* TaW4Mo5 (P4/mmm): GGA-PBEsol C44 120.9 GPa, Poisson's ratio from the Hill-averaged bulk and shear moduli 0.297, longitudinal sound speed in the polycrystalline material 5.654 km/s, polycrystalline transverse sound velocity 3.040 km/s, θD from the mean sound velocity 403.8 K